DFT results

Task: estimate the r²SCAN result for La$_{4}$CoPt in C2/c.
Answer: mean Bader basin volume (La) 27.8 Å³, mean Bader basin volume (Co) 29.0 Å³ and mean Bader basin volume (Pt) 38.1 Å³

Q: What does r2SCAN+rVV10 give for Sr$_{3}$CaTe$_{4}$ in Cmmm?
A: The distance to the next valence band is 0.00 eV.

Q: What does HSE06 give for TbYCr$_{2}$O$_{8}$ in F222 (remark: 4f levels left out)?
A: The calculated band gap is 2.0 eV.

Task: estimate the r²SCAN result for SrInAl in C2/m.
Answer: mean Bader charge (Sr) 1.30 e, mean Bader charge (In) -1.03 e and mean Bader charge (Al) -0.27 e

Q: What does r²SCAN give for SrNi$_{2}$RuGa$_{4}$ in R$\bar{3}$m?
A: The elastic constant (C11) is 199 GPa, the elastic constant (C12) is 68.2 GPa, the elastic constant (C13) is 41.2 GPa, the elastic constant (C33) is 125 GPa, the elastic constant (C44) is 48.1 GPa and the elastic constant (C14) is -22.0 GPa.

Task: estimate the r²SCAN result for ZrIrPt$_{2}$ in P4/mmm.
Answer: bulk modulus 258 GPa

Q: What does r²SCAN give for Ho$_{5}$Ge$_{3}$C in P6$_{3}$/mcm?
A: The mean Bader basin volume (Ho) is 17.0 Å³, the mean Bader basin volume (Ge) is 31.7 Å³ and the mean Bader basin volume (C) is 16.9 Å³.

Q: What does r²SCAN give for Ba$_{2}$Ga$_{7}$Al in P$\bar{4}$m2?
A: The mean Bader charge (Ba) is 1.20 e, the mean Bader charge (Ga) is -0.45 e and the mean Bader charge (Al) is 0.74 e.

Task: estimate the r²SCAN result for K2ThF6 in Immm.
Answer: electron effective mass 7.50 m_e

Q: What does r²SCAN give for Mg$_{2}$Ir$_{3}$Al$_{9}$ in Cmcm?
A: The shear modulus is 26.9 GPa, the Young's modulus is 75.3 GPa, the Poisson ratio is 0.40, the density is 6.41 g/cm³, the hydrostatic bulk modulus is 125 GPa and the universal anisotropy index is 11.

Task: estimate the r²SCAN result for Nb$_{5}$Bi$_{4}$ in I4/m.
Answer: interband ε2 (0.5 eV) 43, interband ε2 (0.75 eV) 40, interband ε2 (1 eV) 40, interband ε2 (1.25 eV) 34, interband ε2 (1.5 eV) 27 and interband ε2 (2 eV) 21

Q: What does r²SCAN give for Li$_{3}$MgHg$_{2}$ in P$\bar{3}$m1?
A: The interband ε2 (3 eV) is 4.2 and the interband ε2 (5 eV) is 4.0.

Task: estimate the r2SCAN+rVV10 result for C$_{14}$H$_{15}$ClO$_{2}$ in P2$_{1}$.
Answer: field gradient Vzz (Cl) 34.7 ×10²¹ V/m², field gradient's asymmetry (Cl) 0.10, quadrupole coupling size (Cl) 68.6 MHz and highest NQR line (Cl) 34.3 MHz

Task: estimate the r²SCAN result for TaGa$_{2}$Al in I$\bar{4}$m2.
Answer: absorption of a small sphere in water (400 to 700 nm) 5.1 μm²/μm³ and absorption of a small sphere in water (700 to 1350 nm) 1.9 μm²/μm³

Q: What does r2SCAN+U+rVV10 give for K$_{5}$VI$_{8}$ in Cmmm?
A: The field gradient Vzz (V) is -8.20 ×10²¹ V/m², the field gradient's asymmetry (V) is 0.03, the quadrupole coupling size (V) is 10.3 MHz and the highest NQR line (V) is 2.21 MHz.

Task: estimate the r2SCAN+rVV10 result for RbOsBr$_{6}$ in R$\bar{3}$m.
Answer: sizes of spin moments (with spin-orbit coupling, Os) 1.57 μB